First-principles data

cesium vanadium selenide (CsV5Se8) (C2/m) was studied in r2SCAN meta-GGA, where its D(E) averaged from about 0.4 eV below to about 0.4 eV above EF equals 0.443 states/eV per atom, its spin polarisation of the electronic states near the Fermi level equals 98.45 % and its largest local magnetic moment (spin contribution) equals 2.043 μ_B. The (101) facet of intermetallic PtAu4 (I4/m) (3.4 Å slab) was studied in HSE06 hybrid DFT (remark: doubtful: it includes the strain energy of another functional's geometry), where its surface energy equals 1.16 J/m2.